When the Cl4K2Mg(1 0 0) surface (Fd-3m) is calculated with r2SCAN+rVV10 (remark: may be polar), the surface energy is 0.65 J/m2.
We ran r²SCAN on the ReW3Zr2(1 0 2) surface (Pmma) and found that its surface energy is 3.25 J/m2.
When the (2-1-11) surface of CoTe3 (P-31m) (no spin) is calculated with r2SCAN+rVV10, the surface energy is 0.52 J/m2.
When the (101) surface of Na23Sb7S32 (C2) is calculated with r²SCAN, the surface energy is 0.27 J/m2.
We ran r²SCAN on the (110) surface of BaAg5Al7 (Imm2) and found that its surface energy is 0.87 J/m2.
We ran r²SCAN on the (100) surface of BePdCl6 (P1) and found that its surface energy is 0.03 J/m2.
We ran r²SCAN on the BiKNa11Nb3O16(0 2 1) surface (Cm) and found that its surface energy is 0.46 J/m2.
We ran r²SCAN on the BaCaO4Si(0 1 2) surface (P212121) (remark: perhaps lowered by a distortion) and found that its surface energy is 0.95 J/m2.
When the Hf9N24Ta7(1 0 -1) surface (Pm) is calculated with r²SCAN, the surface energy is 2.02 J/m2.
When the (100) surface of BaPb3Co5Mn3F24 (P1) is calculated with r²SCAN (remark: may be polar), the surface energy is 0.46 J/m2.
We ran r2SCAN+rVV10 on the AlIn7P8(3 1 1) surface (F-43m) and found that its surface energy is 1.07 J/m2.
We ran RPBE on the CoPd(1 0 0) surface (Cmcm) and found that its surface energy is 1.54 J/m2.